Calculated properties

Formula & Space group & Case & Method & Result \\
\hline
ordered Sc$_{0.5}$In$_{0.5}$BN$_{2}$ & P4/mmm & - & GGA-PBEsol & electronic density of states near the Fermi level (within about 0.2 eV) 0.197 states/eV per atom; VRH shear modulus G 123.3 GPa; Hill-averaged Young's modulus 310.6 GPa; elastic stiffness constant C$_{11}$ 341.8 GPa; elastic stiffness constant C$_{12}$ 148.2 GPa; elastic stiffness constant C$_{13}$ 150.5 GPa \\
PdAuSn6 & R-3 & on the lattice of NiAuSn6 & rSCAN & electronic density of states near the Fermi level (within about 0.2 eV) 0.382 states/eV per atom \\
ZnGeSb & P$\bar{3}$m1 & - & vdW-DF2 & electronic density of states near the Fermi level (within about 0.2 eV) 0.240 states/eV per atom \\
Lu1 Sb5 Y4 & I4/m & - & GGA-PBEsol & electronic density of states near the Fermi level (within about 0.2 eV) 0.155 states/eV per atom \\
MoPd7 & P-6m2 & - & optB86b-vdW & electronic density of states near the Fermi level (within about 0.2 eV) 0.931 states/eV per atom \\
Ni2PtCu4Al3 & P3m1 & - & r²SCAN & electronic density of states near the Fermi level (within about 0.2 eV) 0.381 states/eV per atom \\
Mn$_{5}$Fe & Cm & +0.8% biaxial strain parallel to (100) & HSEsol & electronic density of states near the Fermi level (within about 0.2 eV) 0.827 states/eV per atom \\
Ta$_{2}$MoSe$_{4}$Te$_{2}$ & P3m1 & - & optB88-vdW & electronic density of states near the Fermi level (within about 0.2 eV) 0.744 states/eV per atom \\